Simulation summary

HSE06 + spin-orbit coupling gives a HgZnS (Hg fraction 0.5625)/MgS heterostructure, strained to GaAs (001) a conduction-band offset (MgS minus Hg0.5625Zn0.4375S) of 1.785 eV, a valence-band offset (Hg0.5625Zn0.4375S minus MgS) of 1.348 eV, a calculated energy gap of Hg0.5625Zn0.4375S of 1.402 eV and a calculated energy gap of MgS of 4.534 eV.
HSE06 + spin-orbit coupling predicts that In0.625Al0.375As/InP on GaAs0.1875Sb0.8125(110) has a conduction-band offset (InP minus In0.625Al0.375As) of -0.076 eV, a valence-band offset (In0.625Al0.375As minus InP) of 0.207 eV, a calculated energy gap of In0.625Al0.375As of 0.896 eV and a calculated energy gap of InP of 1.027 eV.
r2SCAN+rVV10 with HSE06 band edges predicts that Pnma Co2Si(001) on R-3 ZnPtF6(01-12) (remark: this method failed a lab check: a barrier's change between two metals on one substrate) has an n-type Schottky barrier height of 1.23 eV and a p-type Schottky barrier height of 3.03 eV.
r2SCAN+rVV10 predicts that P42/mnm MgF2(100) on Pnma LaGaO3(100) has an interface separation energy of 1.65 J m-2, a shortest nearest-neighbor distance across the interface of 1.95 Å and an interfacial dipole energy of 1.34 eV.
r2SCAN+rVV10 with HSE06 band edges predicts that BiO2(001) [C2/c]/La2SiO5(010) [P21/c] has a valence-band offset (BiO2 minus La2SiO5) of -0.31 eV and a conduction-band offset (BiO2 minus La2SiO5) of -4.24 eV.
HSE06 + spin-orbit coupling predicts that an InP/InGaP (In fraction 0.8125) heterostructure, strained to InP (001) has a conduction-band offset (In0.8125Ga0.1875P minus InP) of 0.055 eV, a valence-band offset (InP minus In0.8125Ga0.1875P) of -0.071 eV, a calculated energy gap of InP of 1.384 eV and a calculated energy gap of In0.8125Ga0.1875P of 1.368 eV.
HSE06 + spin-orbit coupling gives an InGaSb (In fraction 0.8125)/InAsSb (Sb fraction 0.5625) heterostructure, strained to InAs0.4375Sb0.5625 (001) (remark: a layer has next to no gap) a conduction-band offset (InAs0.4375Sb0.5625 minus In0.8125Ga0.1875Sb) of -0.371 eV, a valence-band offset (In0.8125Ga0.1875Sb minus InAs0.4375Sb0.5625) of 0.268 eV, a calculated energy gap of In0.8125Ga0.1875Sb of 0.117 eV and a calculated energy gap of InAs0.4375Sb0.5625 of 0.014 eV.
DFT-r2SCAN gives IrGa on β-Ga2O3(100) an interfacial energy σ of 0.26 J m-2.
r2SCAN+rVV10 with HSE06 band edges gives P-3m1 PtSe2(0001) on P21/m TiS3(10-1) (remark: this method failed a lab check: a barrier's change between two metals on one substrate) an n-type Schottky barrier height of 0.40 eV and a p-type Schottky barrier height of 0.69 eV.
DFT-r2SCAN gives the HfNi2Ga/6H-SiC(0001) interface an interfacial energy σ of 1.40 J m-2.
r2SCAN+rVV10 with HSE06 band edges predicts that the Sr(10-11) [P63/mmc]/Si3Ge(210) [P-4m2] [diamond structure (310)] contact (remark: this method failed a lab check: a barrier's change between two metals on one substrate) has an n-type Schottky barrier height of 0.53 eV and a p-type Schottky barrier height of 0.30 eV.
r2SCAN+rVV10 gives the CaAg(001) [Cmcm]/KZnF3(110) [Pm-3m] interface a shortest nearest-neighbor distance across the interface of 2.14 Å and an interfacial dipole energy of -1.00 eV.
r2SCAN+rVV10 gives the V3Sn(100) [Pm-3n]/TiSi2(111) [Fddd] interface an interface separation energy of 3.59 J m-2, a shortest nearest-neighbor distance across the interface of 2.34 Å and a contact potential across the interface of -0.95 eV.
r2SCAN+rVV10 predicts that the NbN(10-10) [P-6m2]/LiTaO3(11-20) [R3c] interface (remark: this method failed a lab check: work of separation) has an interface separation energy of 1.91 J m-2.
DFT-r2SCAN gives the ErS/Si(110) interface an interfacial energy σ of 0.74 J m-2.
DFT-r2SCAN gives cobalt containing dissolved gold at 550 kelvin a free energy of solute segregation to grain boundaries of -0.791 eV, a lowest site segregation energy ΔE_seg of -1.236 eV and a solute misfit volume of 6.983 Å³.
r2SCAN+rVV10 with HSE06 band edges gives AlN(0001)A [P63mc]/Sc2O2S(0001) [P63/mmc] a valence-band offset (AlN minus Sc2O2S) of -1.50 eV and a conduction-band offset (AlN minus Sc2O2S) of 0.90 eV.
r2SCAN+rVV10 predicts that the ZrRu(100) [Pm-3m]/Cs2SnCl6(100) [Fm-3m] interface has a shortest nearest-neighbor distance across the interface of 2.63 Å and an interfacial dipole energy of 0.61 eV.
r2SCAN with HSE06 band edges predicts that largely disordered IrZr on top of HfO2, with 2 interfacial O atoms per nm² (remark: a learned potential made the glass; doubtful) has a p-type Schottky barrier height of 4.116 eV.
r2SCAN+rVV10 with HSE06 band edges gives ZnTe(110) [F-43m]/GeS(100) [Pnma] a valence-band offset (ZnTe minus GeS) of -0.27 eV and a conduction-band offset (ZnTe minus GeS) of 0.07 eV.
r2SCAN+rVV10 with HSE06 band edges gives the SrMg(100) [Pm-3m]/LiI(100) [Fm-3m] contact (remark: this method failed a lab check: a barrier's change between two metals on one substrate) an n-type Schottky barrier height of 1.59 eV and a p-type Schottky barrier height of 3.37 eV.
r2SCAN+rVV10 with HSE06 band edges gives the Hf5Si3(10-10) [P63/mcm]/SrTiO3(110) [Pm-3m] contact (remark: this method failed a lab check: a barrier's change between two metals on one substrate) an n-type Schottky barrier height of 0.08 eV and a p-type Schottky barrier height of 3.25 eV.
DFT-r2SCAN gives Tc3Ni on top of Al2O3 (remark: a learned potential made the glass) a work function of the separated electrode of 4.294 eV and an unrelaxed work of separation of 2.160 J m-2.
r2SCAN+rVV10 gives I4/mmm In(110) on P-3m1 CaMg2Bi2(0001) (remark: this method failed a lab check: work of separation) an interface separation energy of 0.73 J m-2.